* CdF₂, sheet: PBEsol mean in-plane Young's modulus of the sheet 38.68 N/m
* Bi₂RuAlO₆ [P4/mmm, tetragonal]: revPBE magnetic moment 0.12 μB per atom
* WNbSi₄ [C2/m, monoclinic]: BLYP density of states within about 0.2 eV of the Fermi level 0.285 states/eV per atom
* Sn₃V₂O₈, sheet, +3.6% biaxial strain in its plane: PBE hole mass (harmonic mean over directions) 1.399 m_e, energy relative to the unstrained cell 4.731 meV/atom, mean in-plane stress, positive in tension 0.901 N/m